Calculated properties

formula	space group	method	result
Bi4(P2S6)3	P2_1/c, #14	r2SCAN+rVV10	mean atoms-in-molecules (AIM) charge on Bi 1.43 e; mean atoms-in-molecules (AIM) charge on P 1.30 e; mean atoms-in-molecules (AIM) charge on S -0.75 e
Cu3MgNi4O12	Im-3, #204	r2SCAN+U	total magnetic moment per atom 0.15 μ_B/atom
Na4Np3ZrS8	R-3m, #166	r2SCAN meta-GGA	enthalpy of formation -1.86 eV per atom
YScNi2Ga2	P-3m1	r2SCAN meta-GGA	minimum nickel–gallium bond distance d_min 2.44 angstrom; minimum scandium–nickel bond distance d_min 2.79 angstrom; minimum yttrium–gallium bond distance d_min 3.09 angstrom